Simulation summary

WSb2 [Pnnm] was studied in r2SCAN+rVV10, where its DOS near EF (about ±0.4 eV) equals 0.687 states/eV per atom.

Within LDA, LaSi3 [#221] is found to have a DOS near EF (about ±0.4 eV) of 0.524 states/eV per atom, a Voigt–Reuss–Hill shear modulus of 56.91 GPa, a VRH Young's modulus of 140.4 GPa, a C11 of 152.2 GPa, a C12 of 55.09 GPa and a C13 of 58.18 GPa.

Ba3Fe2CuO8 [#47] was studied in r²SCAN, where its DOS near EF (about ±0.4 eV) equals 0.169 states/eV per atom, its spin polarisation of the electronic states near the Fermi level equals 23.53 % and its max. atomic spin moment ms equals 3.512 μB.

Within r²SCAN, Sc4GeSe3 [#13] (biaxially strained by -3% in the (001) plane, cell otherwise fixed) is found to have a DOS near EF (about ±0.4 eV) of 0.387 states/eV per atom, an E_strain of 24.17 meV atom⁻¹ and an avg. in-plane stress (+ = tension) of -6.519 GPa.

MoO2 [#205] was studied in optB88-vdW, where its DOS near EF (about ±0.4 eV) equals 0.490 states/eV per atom, its spin polarisation of the electronic states near the Fermi level equals 21.99 % and its max. atomic spin moment ms equals 1.538 μB.

Ta4MoRuC2N4 [Cm] was studied in AM05, where its DOS near EF (about ±0.4 eV) equals 0.429 states/eV per atom.

Within HSE06, Ir2Rh4Al3Cd3 [#47] is found to have a DOS near EF (about ±0.4 eV) of 0.250 states/eV per atom.

Ni5Al7 [#38] was studied in HSE06, where its DOS near EF (about ±0.4 eV) equals 0.308 states/eV per atom.

Within r²SCAN, Sc3SbTe2 [#12] (C2/m configuration) is found to have a DOS near EF (about ±0.4 eV) of 0.625 states/eV per atom and a configurational energy (Immm ordering taken as zero) of -0.959 meV atom⁻¹.

Hf2ZrPd4Ge2Si2 [Immm] was studied in BEEF-vdW, where its DOS near EF (about ±0.4 eV) equals 0.362 states/eV per atom.

Pd8SbP2 [#12] was studied in r²SCAN, where its DOS near EF (about ±0.4 eV) equals 0.366 states/eV per atom.

Within r²SCAN, Ti2TaNbCo2Al10 [#139] is found to have a DOS near EF (about ±0.4 eV) of 0.677 states/eV per atom, a Voigt–Reuss–Hill shear modulus of 89.13 GPa, a VRH Young's modulus of 220.4 GPa, a C11 of 318.2 GPa, a C12 of 32.06 GPa and a C13 of 76.87 GPa.

InSnBi [#62] was studied in HSE06, where its DOS near EF (about ±0.4 eV) equals 0.471 states/eV per atom.

Sn2SbTeSe3 [C2] was studied in PBEsol, where its DOS near EF (about ±0.4 eV) equals 0.329 states/eV per atom.

HfSnPt2S8 [P2/m] (+1% biaxial strain in the (001) plane) was studied in LDA, where its DOS near EF (about ±0.4 eV) equals 0.216 states/eV per atom.

Within r2SCAN+rVV10, In2B4PSb5 [#156] (-0.75% (0001) biaxial strain) is found to have a DOS near EF (about ±0.4 eV) of 0.303 states/eV per atom and an avg. in-plane stress (+ = tension) of -0.054 GPa.